Computed values

ZrIrAl (space group P-62m) / DFT-HSE06 / magnetic moment: 0.00 μB/atom
AgMo2(PO4)3 (space group C2/c) / r2SCAN+rVV10 / magnetic moment: 0.00 μB/atom
MnNb3O4 (space group Pm-3n) / DFT-r2SCAN (remark: the magnetic order is undecided) / magnetic moment: 0.00 μB/atom
ZrCoH2 (space group Cmcm) / DFT-r2SCAN / magnetic moment: 0.00 μB/atom
Cs7GeAs7S15 (space group P1) / r2SCAN+rVV10 / magnetic moment: 0.00 μB/atom
Ta4Ir5Ga (space group P2/m) / DFT-r2SCAN / magnetic moment: 0.00 μB/atom
Mo4SiTe8 (space group F-43m) / r2SCAN+rVV10 / magnetic moment: 0.00 μB/atom
Y4(P2Se6)3 (space group P321) / DFT-HSE06 / magnetic moment: 0.00 μB/atom
CaRe2O8 (space group P-3m1) / DFT-r2SCAN / magnetic moment: 0.00 μB/atom
LiThBiTe (space group P-3m1) / r2SCAN+D4 / magnetic moment: 0.00 μB/atom
NaAgBeSiS4 (space group I-4) / DFT-r2SCAN / magnetic moment: 0.00 μB/atom
K3W2O7 (space group I4/mmm) / DFT-r2SCAN / magnetic moment: 0.00 μB/atom
ScTi6C3O6 (space group P-31m) / DFT-r2SCAN / magnetic moment: 0.00 μB/atom
ZnBe3Te4 (space group P-43m) / HSEsol / magnetic moment: 0.00 μB/atom
InGe4SbTe6 (space group P-3m1) / r2SCAN+rVV10 / magnetic moment: 0.00 μB/atom
CaCu3Pt4O12 (space group Im-3) / DFT-r2SCAN / magnetic moment: 0.00 μB/atom
NaLaMgTeO6 (space group P21) / DFT-r2SCAN / magnetic moment: 0.00 μB/atom
calcium metagermanate (space group R-3) / DFT-r2SCAN / magnetic moment: 0.00 μB/atom
MoO(AsO4) (space group Pnma) / r2SCAN+U / magnetic moment: 0.00 μB/atom
Ru2PtAl4 (space group I4/mmm) / DFT-r2SCAN / magnetic moment: 0.00 μB/atom
Nb2Au2Hg7Pb5S4 (space group Pm) / DFT-r2SCAN / magnetic moment: 0.00 μB/atom
GaCr2RhO6 (space group R3) / DFT-HSE06 / magnetic moment: 0.00 μB/atom
lanthanum titanium oxynitride (space group P212121) / HSE06+D3 / magnetic moment: 0.00 μB/atom
dihafnium selenide (space group P63/mmc) / DFT-r2SCAN / magnetic moment: 0.00 μB/atom